Simulation summary

* CrF6Ni (R-3, rhombohedral), -1% biaxial strain in the (0001) plane: DFT (r2SCAN) theoretical min. direct gap 0.502 eV
* Ga4H4Li3Rb (Pm, monoclinic): SevenNet-0 (machine-learned potential) (remark: doubtful: it relaxed to a cell whose proportions differ from the given one's by over 8%) volume 18.9 Å^3/atom
* AlGaIn2Se6 (P1, triclinic): DFT (r2SCAN) mh* (harmonic average over directions) 0.454 m_e
* Mg2P2Sr (I4/mmm, tetragonal): DFT-PBEsol volume 22.0 Å^3/atom
* Cr2Ta5 (R-3m, rhombohedral): DFT (r2SCAN) volume 16.2 Å^3/atom
* NiO4V (P2/c, monoclinic), -1.5% uniaxial strain along [010]: DFT-PBEsol volume 9.0 Å^3/atom
* CCr2N2Ta (P3m1, trigonal): PET-OMat-S (machine-learned potential) enthalpy of formation -0.50 eV per atom
* Ge2Sb4SeTe7 (Pm, monoclinic): DFT (LDA) (remark: doubtful: the gap is so narrow that the bands may be inverted) CBM effective mass 0.10 m_e